Computed values

According to r2SCAN meta-GGA, orthorhombic VNi4Ru (space group Cmcm, No. 63) has an Im ε_inter at ħω = 0.5 eV of 87, an Im ε_inter at ħω = 0.75 eV of 86, an Im ε_inter at ħω = 1 eV of 73, an Im ε_inter at ħω = 1.25 eV of 67, an Im ε_inter at ħω = 1.5 eV of 58 and an Im ε_inter at ħω = 2 eV of 43.